Simulation summary

Crystal & Space group & System & Method & Remark & Result \\
\hline
MgHgZn2Te4 & P3m1 & neutral Mg vacancy, 32-atom cell & r2SCAN & doubtful & total spin magnetic moment of the cell 0.437 μ_B; maximum site-projected spin moment 0.106 μ_B \\
(0 1 0)-oriented orthorhombic BC3K2N3 surface & Fdd2, no. 43 & 13.3 Å slab & r2SCAN+rVV10 & - & conduction band minimum below the vacuum level 1.3 eV \\